Simulation summary

crystal & symmetry & case & functional & D(E) averaged from about 0.4 eV below to about 0.4 eV above EF [states/eV per atom] & spin polarisation near the Fermi level [%] & total magnetic moment per cell [μ_B] & largest atomic spin magnetic moment [μ_B] \\
\hline
Hf2ZrVSe8 & P2/m & neutral Hf vacancy (site 1 of 2), 24-atom cell & rVV10 & 0.507 & 16.50 & 0.296 & 0.391 \\